Relaxed structures from a DFT study of CoCp(CO)2 adsorbed on bare Cu(111)

They can include metastable forms and reference structures, such as a clean host or a free molecule. Learned potentials proposed many of the starting structures, and made any amorphous part.

A slab (C7CoCu64H5O2), relaxed in r2SCAN+rVV10 with the first 32 atoms held:
79
Lattice="10.07 0 0 -5.035 8.7209 0 0 0 27" pbc="T T F"
Cu 0 1.454 5
Cu 2.518 1.454 5
Cu 5.035 1.454 5
Cu 7.553 1.454 5
Cu -1.259 3.634 5
Cu 1.259 3.634 5
Cu 3.776 3.634 5
Cu 6.294 3.634 5
Cu -2.518 5.814 5
Cu 0 5.814 5
Cu 2.518 5.814 5
Cu 5.035 5.814 5
Cu -3.776 7.994 5
Cu -1.259 7.994 5
Cu 1.259 7.994 5
Cu 3.776 7.994 5
Cu 1.259 0.727 7.056
Cu 3.776 0.727 7.056
Cu 6.294 0.727 7.056
Cu 8.811 0.727 7.056
Cu 0 2.907 7.056
Cu 2.518 2.907 7.056
Cu 5.035 2.907 7.056
Cu 7.553 2.907 7.056
Cu -1.259 5.087 7.056
Cu 1.259 5.087 7.056
Cu 3.776 5.087 7.056
Cu 6.294 5.087 7.056
Cu -2.518 7.267 7.056
Cu 0 7.267 7.056
Cu 2.518 7.267 7.056
Cu 5.035 7.267 7.056
Cu 2.475 0.037 9.103
Cu 5 0.02 9.084
Cu 7.52 0.021 9.091
Cu 10.036 0.042 9.116
Cu 1.213 2.207 9.146
Cu 3.723 2.2 9.102
Cu 6.265 2.208 9.084
Cu 8.794 2.192 9.117
Cu -0.02 4.371 9.116
Cu 2.464 4.37 9.116
Cu 4.993 4.383 9.09
Cu 7.514 4.383 9.088
Cu -1.297 6.553 9.084
Cu 1.225 6.559 9.091
Cu 3.745 6.559 9.081
Cu 6.254 6.567 9.09
Cu 5.004 1.482 11.087
Cu 7.487 1.476 11.114
Cu -1.337 3.678 11.097
Cu 3.745 3.67 11.117
Cu 6.239 3.668 11.123
Cu -2.575 5.846 11.123
Cu 4.989 5.841 11.132
Cu -0.052 5.862 11.114
Cu 2.487 5.859 11.11
Cu -3.821 8.004 11.118
Cu -1.299 8.009 11.089
Cu 1.209 8.024 11.116
Cu 3.723 8 11.11
Cu 2.478 1.478 11.178
Cu -0.065 1.458 11.261
Cu 1.22 3.691 11.259
C -0.538 1.677 13.212
C 0.754 3.991 13.201
H 3.802 0.774 13.276
Co 1.177 2.238 13.416
O 8.551 1.409 13.792
O 0.463 4.97 13.775
C 3.034 1.205 13.904
H 3.735 3.304 14.18
H -3.416 8.228 14.198
C 1.908 0.521 14.433
C 3.025 2.527 14.424
C 1.226 1.411 15.321
C 1.914 2.645 15.316
H 0.322 1.187 15.866
H 1.629 3.533 15.858

A slab (C7CoCu64H5O2), relaxed in r2SCAN+rVV10 with the first 32 atoms held:
79
Lattice="10.07 0 0 -5.035 8.7209 0 0 0 27" pbc="T T F"
Cu 0 1.454 5
Cu 2.518 1.454 5
Cu 5.035 1.454 5
Cu 7.553 1.454 5
Cu -1.259 3.634 5
Cu 1.259 3.634 5
Cu 3.776 3.634 5
Cu 6.294 3.634 5
Cu -2.518 5.814 5
Cu 0 5.814 5
Cu 2.518 5.814 5
Cu 5.035 5.814 5
Cu -3.776 7.994 5
Cu -1.259 7.994 5
Cu 1.259 7.994 5
Cu 3.776 7.994 5
Cu 1.259 0.727 7.056
Cu 3.776 0.727 7.056
Cu 6.294 0.727 7.056
Cu 8.811 0.727 7.056
Cu 0 2.907 7.056
Cu 2.518 2.907 7.056
Cu 5.035 2.907 7.056
Cu 7.553 2.907 7.056
Cu -1.259 5.087 7.056
Cu 1.259 5.087 7.056
Cu 3.776 5.087 7.056
Cu 6.294 5.087 7.056
Cu -2.518 7.267 7.056
Cu 0 7.267 7.056
Cu 2.518 7.267 7.056
Cu 5.035 7.267 7.056
Cu 2.483 0.022 9.087
Cu 5.013 0.029 9.134
Cu 7.5 0.021 9.123
Cu 10.029 0.019 9.088
Cu 1.227 2.203 9.08
Cu 3.762 2.189 9.125
Cu 6.251 2.191 9.124
Cu 8.759 2.19 9.096
Cu -0.033 4.384 9.081
Cu 2.481 4.379 9.086
Cu 5.001 4.38 9.093
Cu 7.514 4.378 9.088
Cu -1.292 6.561 9.09
Cu 1.222 6.584 9.121
Cu 3.74 6.563 9.093
Cu 6.257 6.561 9.094
Cu -0.037 1.481 11.093
Cu 2.451 1.479 11.113
Cu -1.303 3.67 11.085
Cu 1.207 3.659 11.111
Cu 3.725 3.685 11.115
Cu 6.248 3.686 11.116
Cu -2.577 5.837 11.125
Cu -0.06 5.821 11.112
Cu 2.488 5.826 11.112
Cu 4.989 5.845 11.137
Cu -3.832 8.018 11.125
Cu -1.343 8.004 11.094
Cu 3.744 8.015 11.115
Cu 7.508 1.486 11.166
Cu 4.975 1.511 11.271
Cu 1.218 7.989 11.265
C 4.545 1.346 13.235
C 0.678 7.7 13.18
Co 6.239 0.709 13.403
H 8.373 2.815 13.429
H 9.132 0.249 13.722
O 3.594 1.646 13.846
O 0.295 6.762 13.77
C 7.855 2.057 14
C 8.266 0.712 14.174
C 6.669 2.253 14.76
H 6.098 3.168 14.807
C 7.344 0.083 15.063
C 6.359 1.033 15.435
H 2.343 7.772 15.375
H 5.516 0.861 16.085
